Simulation summary

compound; case; method; remark; result
Si(110), with one H on each top Si atom; etch step (*Si)(*SiH)2SiH + NH3(g) → (*SiH)2SiH(NH2) + *SiH (NH3 breaking the Si-Si back bond), 1.25 nm² cell; HSE06-D3(BJ)//r2SCAN+rVV10; r2SCAN+rVV10 missed its lab check on barriers; "Ea (from the adsorbed state) 1.20 eV; transition-state energy relative to the separated reactants 1.06 eV; reverse barrier 0.74 eV; overall activation barrier ΔE‡ (largest uphill difference between any state and a subsequent one) 1.20 eV"
H-covered Si0.5Ge0.5(100)-(2×1) in which both atoms of every dimer carry one H each; reaction Ge-H* + GeH4 → Ge-GeH3* + H2, 1.22 nm² periodic slab model; optB88-vdW//r2SCAN+rVV10; "r2SCAN+rVV10 missed its lab check on barriers; one random arrangement of the alloy"; "activation barrier relative to the adsorbed state 1.82 eV; transition-state energy relative to the separated reactants 1.54 eV"
fluorinated (10-10)-oriented wurtzite ZnO, fluorine areal density 11.9×10¹⁴ cm⁻²; ligand transfer F* + NbCl5 → Cl* + NbFCl4, which hands Cl to a top Zn atom (originally bonded to 4 F and 1 O), in-plane supercell area: 1.34 nm2; r2SCAN+rVV10; "this method missed its lab check on barriers; a higher saddle may lie on the way; a ligand has nearly transferred in the adsorbed state; a lower path may exist; much of the barrier may be the way back from a partly reacted state; the surface is metastable, as it has a lower form"; Ea from the adsorbed state 0.28 eV
a-SiO2 slab carrying 1.4 free OH per nm² of surface; "etch step (*O)2SiF2 + HCl(g) → (*O)SiClF2 + *OH (HCl breaking the Si-O back bond; once the site has reacted with 1 HF), at the Si atom initially bonded to two F (1.58, 1.58 Å) and two O (1.59, 1.60 Å), 1.60 Å bond cleaved, 1.45 nm² surface cell"; r2SCAN+rVV10; "this method missed its lab check on barriers; one patch of a glass that a learned potential made; one site of one small amorphous model; the surface is metastable, as it has a lower form"; "Ea (from the adsorbed state) 1.15 eV; transition-state energy relative to the separated reactants 0.82 eV; reverse barrier 0.63 eV; overall activation barrier ΔE‡ (largest uphill difference between any state and a subsequent one) 1.15 eV"
otherwise clean GaAs(001)-c(4×4)α; "reaction H2(g) + CH3* → H* + CH4(g) (exchange with a surface group; the molecule's H atom bonds to the surface group's C atom, and the rest of the molecule stays on the surface) at a surface Ga atom, a neighbouring As bears H, the dimer is the middle one of its block, 1.28 nm² cell"; RPBE//r2SCAN+rVV10; not checked against measurements; "Ea from the adsorbed state 2.03 eV; transition-state energy relative to the separated reactants 2.02 eV; reverse reaction barrier relative to the adsorbed product state 2.35 eV"
amorphous TiO2 with 4.1 OH per 100 Å² of surface; reaction O-H* + MoO2Cl2 → O-MoOCl2(OH)*, 1.46 nm² periodic slab model; rev-vdW-DF2//r2SCAN+rVV10; "r2SCAN+rVV10 missed its lab check on barriers; a lower path may exist; one patch of a glass that a learned potential made"; "activation barrier relative to the adsorbed state 1.27 eV; transition-state energy relative to the separated reactants 0.20 eV"
otherwise H-covered Ge(001)-2×1; reaction PH3(g) → PH2* + H* (dissociative adsorption) at the two atoms of one dimer (bare Ge and bare Ge), 2.56 nm² cell; HSE06-D3(BJ)//r2SCAN+rVV10; r2SCAN+rVV10 missed its lab check on barriers; "Ea from the adsorbed state 0.86 eV; transition-state energy relative to the separated reactants -0.21 eV; reverse barrier 1.58 eV"
amorphous Al2O3 with 7.2 OH per 100 Å² of surface; reaction SiHCl3 → SiHCl2* + Cl*, 1.11 nm² periodic slab model; optB88-vdW//r2SCAN+rVV10; "r2SCAN+rVV10 missed its lab check on barriers; includes a surface proton's move; one patch of a glass that a learned potential made; other bonds change too; the slab has a lower form"; activation barrier relative to the adsorbed state 0.25 eV
amorphous Si3N4 with 4.3 F and 4.3 NH per nm²; reaction HfCl4 → HfCl3* + Cl* (opening one of the surface's Si-N bonds), 1.16 nm² cell; optB88-vdW//r2SCAN+rVV10; "r2SCAN+rVV10 missed its lab check on barriers; its edge-sharing tetrahedra may be unusually reactive; one patch of a glass that a learned potential made; the saddle covers only part of the step; the slab has a lower form"; "activation barrier relative to the adsorbed state 1.18 eV; transition-state energy relative to the separated reactants 0.19 eV"
clean TiN(100); "reaction Ru(EtCp)2 → C14H17Ru* + H* (by C-H scission, on the surface's metal atoms; Ru(EtCp)2 = bis(ethylcyclopentadienyl)ruthenium) at a full inhibitor layer of hexanethiol (bound by HexSH → C6H13S* + ½ H2; 5.6 per nm²), 1.78 nm² periodic slab model"; optB88-vdW//r2SCAN+rVV10; "not checked against measurements; from a constrained structure, not a true saddle; its electronic state is in doubt"; activation barrier relative to the adsorbed state 7.13 eV
otherwise clean GaN(10-10), strained by +3.0% in its plane; reaction H* + H* → H2(g) (recombinative desorption) at two bonded surface atoms (Ga-H and N-H), 1.40 nm² cell; ωB97M-V//r2SCAN+rVV10; r2SCAN+rVV10 missed its lab check on barriers; "activation barrier 2.60 eV; reverse reaction barrier relative to the adsorbed product state 0.80 eV"
Mo(110) clean surface; reaction EtSH → SEt* + H* (dissociative adsorption), 1.12 nm² simulation cell; r2SCAN+rVV10; "this method missed its lab check on barriers; no saddle was found; the barrier from the intact adsorbed state is unknown"; activation barrier from the start of the path 0.00 eV